According to r²SCAN+SOC, conduction-band electrons in hexagonal GeSb2Te4 (remark: The undoped crystal's own electrons and holes change the coefficient by 10 μV/K or more up to 10¹⁸ per cm³ at 300 K, up to 10¹⁹ at 600 K and up to 10²⁰ at 900 K, and the second set's often at heavier doping and lower temperature too. Those values, of which some even have their sign reversed, hang on the gap, and on giving electrons and holes the same relaxation time. r2SCAN usually makes a gap too narrow. HSE06 gives these bands a gap of 0.21 eV) has a Seebeck coefficient at 600 K (doping 1e+18 per cm³) of 28 μV/K, a Seebeck coefficient at 600 K (doping 1e+19 per cm³) of -135 μV/K, a Seebeck coefficient at 600 K (doping 1e+20 per cm³) of -141 μV/K and a Seebeck coefficient at 600 K (doping 1e+21 per cm³) of -106 μV/K.

At the r²SCAN+SOC level, conduction-band electrons in CdSnP2 chalcopyrite shows a Seebeck coefficient at 600 K (doping 1e+18 per cm³) of -270 μV/K and a Seebeck coefficient at 600 K (doping 1e+19 per cm³) of -111 μV/K.